| compound | symmetry | case | theory | remark | result |
|---|---|---|---|---|---|
| LaYCN2O2 | P3m1 | external pressure of 15 GPa | PBEsol | - | lowest optical phonon at the zone centre (negative if imaginary) 98.70 cm⁻¹ |
| ScAsTe | P4/nmm | - | HSE06 | - | lowest optical phonon at the zone centre (negative if imaginary) -68.19 cm⁻¹ |
| Cu2SnO3 | Imm2 | - | PBEsol | - | lowest optical phonon at the zone centre (negative if imaginary) -63.70 cm⁻¹ |
| BaNi2Cd | R-3m | - | HSE06 | - | lowest optical phonon at the zone centre (negative if imaginary) 51.66 cm⁻¹ |
| MgPt2Ga | P4/mmm | - | r²SCAN | - | lowest optical phonon at the zone centre (negative if imaginary) 75.24 cm⁻¹ |
| SrPbMg2O2S2 | P3m1 | - | rVV10 | - | lowest optical phonon at the zone centre (negative if imaginary) 45.08 cm⁻¹ |
| NaAlSbH | P63mc | - | PBEsol | - | lowest optical phonon at the zone centre (negative if imaginary) 42.46 cm⁻¹; mean electronic relative permittivity 7.947; long-wavelength refractive index (mean over directions) 2.819; birefringence (extraordinary less ordinary index) -0.705 |
| K2ZnZrS4 | P2/m | - | HSE06 | - | lowest optical phonon at the zone centre (negative if imaginary) -34.80 cm⁻¹ |
| Ti4Cr | I4/m | -1.5% isotropic strain within the (001) plane | CHGNet 0.3.0 (machine-learned potential) | - | lowest optical phonon at the zone centre (negative if imaginary) 95.54 cm⁻¹ |
| Ni2AuCd | P4/mmm | uniaxial [100] strain of +1%, laterally clamped | BEEF-vdW | - | lowest optical phonon at the zone centre (negative if imaginary) 71.53 cm⁻¹ |
| CdTiTa | P4/nmm | - | MACE-MPA-0 (machine-learned potential) | - | lowest optical phonon at the zone centre (negative if imaginary) 71.22 cm⁻¹ |
| Cu5Sn | R32 | - | PBEsol | - | lowest optical phonon at the zone centre (negative if imaginary) 79.71 cm⁻¹ |
| K2RbYI6 | R3 | - | PBEsol | - | lowest optical phonon at the zone centre (negative if imaginary) 25.28 cm⁻¹ |
| MgPtPd2 | P4/mmm | - | PBEsol | - | lowest optical phonon at the zone centre (negative if imaginary) 129.4 cm⁻¹; resistivity from phonons at 300 K (in the basal plane) 12.94 μΩ cm; resistivity from phonons at 300 K (along c) 10.09 μΩ cm; electron-phonon coupling constant λ 0.378; electrons' mean free path at 300 K 7.746 nm |
| GaAl2As3 | P3m1 | -1% isotropic strain within the (10-10) plane | r²SCAN | - | lowest optical phonon at the zone centre (negative if imaginary) 57.15 cm⁻¹; mean lattice thermal conductivity at 300 K 48.06 W/(m K); lattice thermal conductivity across the c axis at 300 K 53.11 W/(m K); lattice thermal conductivity along the c axis at 300 K 37.98 W/(m K); mean lattice thermal conductivity at 300 K with a single isotope of each element 48.65 W/(m K) |
| CaMnF6 | R-3 | -4.5% strain applied along the [0001] axis | SevenNet-l3i5 (machine-learned potential) | - | lowest optical phonon at the zone centre (negative if imaginary) 41.09 cm⁻¹ |
| TaPd2 | Immm | -1.5% biaxial strain in the (100) plane | SevenNet-l3i5 (machine-learned potential) | - | lowest optical phonon at the zone centre (negative if imaginary) 98.24 cm⁻¹ |
| PtPd2 | Cmcm | keeping the PtNi2 lattice | r²SCAN | - | lowest optical phonon at the zone centre (negative if imaginary) 161.6 cm⁻¹ |
| CaAg2 | Imma | +3% biaxial strain in the (010) plane, other dimensions held | MACE-MPA-0 (machine-learned potential) | - | lowest optical phonon at the zone centre (negative if imaginary) 50.55 cm⁻¹ |
| Hf2Mo | Cmcm | - | HSE06 | - | lowest optical phonon at the zone centre (negative if imaginary) 77.06 cm⁻¹ |
| Ba2OsBiO6 | R-3 | - | HSE06 | not the ground state | lowest optical phonon at the zone centre (negative if imaginary) 33.01 cm⁻¹ |
| NbIr3 | P63/mmc | - | PET-OMat-S (machine-learned potential) | - | lowest optical phonon at the zone centre (negative if imaginary) 101.5 cm⁻¹ |
| Sc2S2Te | Immm | - | PET-OMAD-S (machine-learned potential) | - | lowest optical phonon at the zone centre (negative if imaginary) 47.31 cm⁻¹; mean lattice thermal conductivity at 300 K 5.588 W/(m K); mean lattice thermal conductivity at 300 K with a single isotope of each element 5.637 W/(m K) |
| Ba3SrTa2O9 | P-3m1 | -1.2% biaxial strain in the (10-10) plane | HISS | - | lowest optical phonon at the zone centre (negative if imaginary) -97.72 cm⁻¹ |
| CdB2SiO6 | R-3 | - | PBEsol | - | lowest optical phonon at the zone centre (negative if imaginary) 148.3 cm⁻¹; mean electronic relative permittivity 3.538; long-wavelength refractive index (mean over directions) 1.881; birefringence (extraordinary less ordinary index) -0.098 |
| D022 VNi3 | I4/mmm | -0.75% isotropic strain within the (001) plane | HSE06 | - | lowest optical phonon at the zone centre (negative if imaginary) 205.9 cm⁻¹ |
| YSi2TaO8 | I-4m2 | - | PET-OMAD-S (machine-learned potential) | - | lowest optical phonon at the zone centre (negative if imaginary) 121.3 cm⁻¹; mean lattice thermal conductivity at 300 K 13.05 W/(m K); lattice thermal conductivity across the c axis at 300 K 11.40 W/(m K); lattice thermal conductivity along the c axis at 300 K 16.33 W/(m K); mean lattice thermal conductivity at 300 K with a single isotope of each element 13.06 W/(m K) |
| Ti3ZnB4 | Pmmm | - | PET-OMAD-S (machine-learned potential) | - | lowest optical phonon at the zone centre (negative if imaginary) 172.4 cm⁻¹ |
| Ta2WNi | P4/mmm | - | HSEsol | - | lowest optical phonon at the zone centre (negative if imaginary) 85.97 cm⁻¹ |
| CaZn3S4 | Amm2 | - | PBEsol | - | lowest optical phonon at the zone centre (negative if imaginary) 39.74 cm⁻¹; mean electronic relative permittivity 5.671; long-wavelength refractive index (mean over directions) 2.381 |
| HfPd6Cd | P4/mmm | - | PET-OMat-S (machine-learned potential) | - | lowest optical phonon at the zone centre (negative if imaginary) 88.75 cm⁻¹ |
| Cd3ZnTe4 | Amm2 | +1.5% uniaxial strain along [100] | PET-OMat-S+D3(BJ) (machine-learned potential) | - | lowest optical phonon at the zone centre (negative if imaginary) 19.89 cm⁻¹ |